First-principles data

At the r²SCAN with HSE06's shift level, amorphous Al70Si30 oxynitride with 23% N (remark: a learned potential made the glass) shows a theoretical optical gap E_opt from Tauc extrapolation of 5.35 eV and an index of refraction (n) for 633 nm light of 1.736. At the r²SCAN with HSE06's shift level, amorphous Si₂₉.₂Ca₈.₃Ba₆.₁O₂₃.₇N₃₂.₇ (remark: a learned potential made the glass) shows a theoretical optical gap E_opt from Tauc extrapolation of 4.59 eV and an index of refraction (n) for 633 nm light of 1.869. According to r²SCAN with HSE06's shift, amorphous Si₃₇.₂Al₄.₆O₁₁.₆N₄₆.₅ (remark: a learned potential made the glass) has a theoretical optical gap E_opt from Tauc extrapolation of 4.79 eV and an index of refraction (n) for 633 nm light of 1.927. According to r²SCAN with HSE06's shift, amorphous Si oxynitride with 19% N (remark: a learned potential made the glass) has a theoretical optical gap E_opt from Tauc extrapolation of 5.73 eV and an index of refraction (n) for 633 nm light of 1.585.